[hybrid DFT (HSE06)] ordered Cd0.5Hg0.5Se [Imma] (remark: doubtful: it includes the strain energy of another functional's geometry): E_f = -0.4 eV atom⁻¹
[hybrid DFT (HSE06)] Cs2RbTl3I6 [C2/m]: theoretical lowest direct bandgap = 3.889 eV
[PET-OMAD-S (machine-learned potential)] Mo2Ru5 [R-3m] (remark: without LO-TO splitting): highest Γ-point phonon frequency = 229 cm-1
[DFT-PBEsol] CoSeS [Pmn21], spins ferromagnetic: a = 3.494 Å, cell parameter along the b axis = 4.655 Å, c = 5.552 Å, mass density = 6.250 g/cc, average nearest-neighbor distance ⟨d_NN⟩ = 2.272 Å